Simulation summary

r2SCAN meta-GGA gives Ru2TaIn (Fm-3m, No. 225) a volumetric mass density of 13.04 g/cm3, a signed distance to the hull of all other phases (positive above) of -83 meV per atom, an E_coh per atom of 6.17 eV atom⁻¹ and a density of states at the Fermi level of 0.04 per eV per atom.
r2SCAN meta-GGA predicts that ThMn2SiAs4 (I-42m, No. 121) has a volumetric mass density of 6.35 g/cm3, a signed distance to the hull of all other phases (positive above) of 108 meV per atom and an E_coh per atom of 4.16 eV atom⁻¹.
r2SCAN+rVV10 predicts that tetragonal CsPb2Br5 has a volumetric mass density of 5.87 g/cm3, a signed distance to the hull of all other phases (positive above) of -17 meV per atom and an E_coh per atom of 3.14 eV atom⁻¹.
DFT (PBEsol) gives L10 TiGa (P4/mmm, No. 123) a volumetric mass density of 6.47 g/cm3 and a density of states at the Fermi level of 0.68 per eV per atom.
r2SCAN+rVV10 gives ZrSb2S5 (C2/m) a volumetric mass density of 4.03 g/cm3 and an E_coh per atom of 4.18 eV atom⁻¹.
r2SCAN meta-GGA predicts that Pd4GaAl5 (P-3m1, No. 164) has a volumetric mass density of 6.56 g/cm3, a signed distance to the hull of all other phases (positive above) of 16 meV per atom, an E_coh per atom of 4.48 eV atom⁻¹ and a density of states at the Fermi level of 0.22 per eV per atom.
r2SCAN+rVV10 gives K5HfTe3Cl3 (P21/m) a volumetric mass density of 3.63 g/cm3, a signed distance to the hull of all other phases (positive above) of 41 meV per atom and an E_coh per atom of 3.59 eV atom⁻¹.
r2SCAN+rVV10 predicts that ZnBe2I4Br2 (Ibam, No. 72) has a volumetric mass density of 4.14 g/cm3, a signed distance to the hull of all other phases (positive above) of 26 meV per atom and an E_coh per atom of 2.82 eV atom⁻¹.
r2SCAN meta-GGA predicts that LiSn (P4/mmm) has a volumetric mass density of 5.04 g/cm3, a signed distance to the hull of all other phases (positive above) of -17 meV per atom, an E_coh per atom of 2.74 eV atom⁻¹ and a density of states at the Fermi level of 0.30 per eV per atom.
r2SCAN meta-GGA gives Pt(CN)2 (Cm, No. 8) a volumetric mass density of 4.33 g/cm3, a signed distance to the hull of all other phases (positive above) of 221 meV per atom and an E_coh per atom of 5.88 eV atom⁻¹.
r2SCAN meta-GGA predicts that BaAg2TiS4 (I-42m, No. 121) has a volumetric mass density of 4.56 g/cm3, a signed distance to the hull of all other phases (positive above) of 10 meV per atom and an E_coh per atom of 4.29 eV atom⁻¹.
r2SCAN meta-GGA predicts that antiperovskite Ce3AlN (Pm-3m) has a volumetric mass density of 6.47 g/cm3, a signed distance to the hull of all other phases (positive above) of -25 meV per atom, an E_coh per atom of 4.94 eV atom⁻¹ and a density of states at the Fermi level of 1.15 per eV per atom.